Simulation summary

compound  space group  system  method  remark  result
Al1 C1 Cr1 Ta1  -  (10-10) thin film, about 8 Å thick (on the ordered crystal's own axes), with Si for the outermost Al  HISS  -  net spin moment 0.56 μ_B/atom
Co1 Si1 Ta4(100) surface  I422  6.1 Å film  r²SCAN  -  mean distance to the closest neighbouring atom 2.516 Å; distance between the top and bottom atomic planes of the slab 4.588 Å; minimum interatomic distance 2.426 Å
Cd5HgO6  C2/m  Ga substituting for Cd (site 2 of 3), 1 in 15  r²SCAN  -  unit-cell parameter a 5.807 Å; lattice parameter b 10.01 Å; unit cell dimension c 5.777 Å; average nearest-neighbor distance at the 6-coordinate dopant site 2.071 Å; volume change per atom -0.848 %
MgCd3Te4  P-43m  -  MACE-MPA-0+D3(BJ) (machine-learned potential)  -  V/N 34.7 Å^3/atom
Mg2Cd5ZnS8  Cm  neutral Mg interstitial, 32-atom cell, from the pure elements  LDA  doubtful: it includes the strain energy of another functional's geometry  energy of formation 1.39 eV
Cr1 Na1 Se2(11-20) surface  R3m  9.3 Å film  r2SCAN+rVV10  -  net spin moment 0.75 μ_B/atom
Ca4ZnO5  I4  (100) surface, 11.0 Å film  MS1  -  E_vac − E_CBM 1.27 eV
Ti3NbRu4  P4/mmm  -  r2SCAN+rVV10  -  near-Fermi-level density of states (DOS, window half-width ≈ 0.2 eV) 0.396 states/eV per atom
In3 Pt1 Sn2 Y3  -  (10-10) thin film, about 13 Å thick (on the ordered crystal's own axes), with Pb for the outermost Sn  r²SCAN  -  near-Fermi-level density of states (DOS, window half-width ≈ 0.2 eV) 0.302 states/eV per atom
BaBe2N2  I4/mcm  (101) surface, 7.0 Å film  HSE  -  calculated VBM–CBM gap 2.35 eV
Pt8 Ti1  I4/mmm  -  MS-PBEl  -  near-Fermi-level density of states (DOS, window half-width ≈ 0.4 eV) 0.827 states/eV per atom
Ba2NbO4  I4/mmm  -  r²SCAN  -  formation energy -3.07 eV/atom
Al4 Cu1 Ir1 Ru2  P4/mmm  neutral Cu_Ru defect (site 2 of 2), 32-atom cell  GGA-PBEsol  -  near-Fermi-level density of states (DOS, window half-width ≈ 0.4 eV) 0.328 states/eV per atom
Au1 Bi1 Pd1 Pt1  F-43m  neutral V_Bi defect, 32-atom cell, from the pure elements  HSE  doubtful: it includes the strain energy of another functional's geometry  energy of formation 1.50 eV
cubic NbC  -  Ba_Nb defect, 1 in 16  vdW-DF3-opt2  doubtful: it includes the strain energy of another functional's geometry  substitution energy E_sub 8.41 eV
Co7 Rh3  Cm  -  r2SCAN+rVV10  -  near-Fermi-level density of states (DOS, window half-width ≈ 0.4 eV) 0.830 states/eV per atom; spin polarisation in the vicinity of the Fermi level -56.93 %; highest spin moment of any atom 2.050 μB